Calculated properties

yttrium disulfide (YS2) [C2/m]
functional: r2SCAN
formation energy per atom: -2.0 eV per atom

AuAlTe2 [I-42d], (101) surface
functional: r2SCAN+rVV10
surface energy per unit area: 0.3 J/m2